Calculated properties

Ni₃Mg₂LiH₉ [P3̄m1] | SevenNet-0 (machine-learned potential) | formation energy from the elements -0.24 eV per atom
Ag3Zn3In [P63/m] | HSE06 (remark: doubtful: it includes the strain energy of another functional's geometry) | formation energy from the elements -0.05 eV per atom
BeCsF₃ [P2₁2₁2₁] | PET-MAD-S 1.6 (machine-learned potential) (remark: doubtful) | formation energy from the elements -3.41 eV per atom
HfZrN2O [I4mm] | PBEsol | formation energy from the elements -2.21 eV per atom
CrMoAs₄ [Cm] | LDA (remark: doubtful: it includes the strain energy of another functional's geometry) | formation energy from the elements -0.24 eV per atom
TiMn₂Li₂Se₆ [P3̄1m] | MS1 (remark: doubtful: it includes the strain energy of another functional's geometry) | formation energy from the elements -0.95 eV per atom
Bi₃SbTe₂ [C2/c] | vdW-DF-cx (remark: doubtful: it includes the strain energy of another functional's geometry) | formation energy from the elements -0.06 eV per atom
PdF4 [I41md] | LDA | formation energy from the elements -1.36 eV per atom
SnSb₃ [R3̄m] | PBEsol | formation energy from the elements -0.02 eV per atom
AlW₂Ti₂C₃ [P6̄m2] | r2SCAN | formation energy from the elements -0.44 eV per atom
Zr₄N [Cmce] | PBEsol | formation energy from the elements -0.82 eV per atom
AlNi₂Ru₄Ti₂Si₃ [I4mm] | r2SCAN | formation energy from the elements -0.65 eV per atom
IrV₂C [P6₃/mmc] | PBEsol | formation energy from the elements -0.60 eV per atom
ZnPb2SnSe2S2 [P21/m] | PBEsol | formation energy from the elements -0.48 eV per atom
Cd₃SbBr₃ [Pm3̄m] | LDA | formation energy from the elements -0.63 eV per atom
Al₃CuIn₃Ge₂ [P6̄2m] | r²SCAN+SOC | formation energy from the elements 0.08 eV per atom